Compound  Space group  Case  Theory  Remark  Result
Ni2Au3CuSn6  P-31m  P-31m order with 67% unlike pairs  r²SCAN  -  a 7.194 Å; cell parameter along the c axis 5.319 Å; ρ_calc 10.34 g/cm³; mean nearest-neighbor separation 2.644 Å
C5H4F2OS2  C2/c  -  HSE06+D3  -  a 13.93 Å; cell length b 7.795 Å; cell parameter along the c axis 7.317 Å; ρ_calc 1.641 g/cm³; mean nearest-neighbor separation 1.281 Å; conventional-cell β 111.8 degrees
C8H4P2  P21/c  -  r2SCAN+D3(BJ)  doubtful: it relaxed to a cell whose proportions differ from the given one's by over 8%  electron effective mass m* 1.33 mₑ
Au5Ag4Sb  P3m1  at 16 GPa  PET-OMat-S (machine-learned potential)  -  mean atomic volume 18 Å³/atom
Ba2SrZr2TiO9  P-3m1  on the lattice of Ba2SrZr2PbO9  mTASK  -  calculated band gap Eg 3.6 eV
alpha-cristobalite SiO2  P41212  +3% shear strain between [001] and [110]  Tersoff (force field)  -  strain energy 1.935 meV atom⁻¹; σ_shear 1.350 GPa
BaSF6  C2  -  HSE06  -  onset of the high-absorption region (α ≥ 10/μm) 6.050 eV; R at 589 nm 5.329 %; refractive index n (λ = 589 nm) 1.600; optical constant k at λ = 589 nm 0.000; refractive index n (λ = 193 nm) 1.554; optical constant k at λ = 193 nm 1.090
Pb3SnS4  C2/c  -1% uniaxial strain along [001]  HSE03  -  calculated band gap Eg 0.3 eV
Sn2HfSSe5  P3m1  -  HISS  -  calculated smallest direct gap 1.880 eV; hole conductivity effective mass (directional harmonic mean) 0.507 mₑ
NbWMn2  Fm-3m  -  revTPSS  -  density of states within about 0.2 eV of the Fermi energy 0.772 states/eV per atom; average band velocity magnitude at EF 3.207 10⁵ m/s
Cs2PbHfSe4  P2/m  -  PET-OMat-S (machine-learned potential)  -  formation energy -1.1 eV atom⁻¹
Sr2CN2F2  P-3m1  -  r²SCAN  -  formation energy -2.4 eV atom⁻¹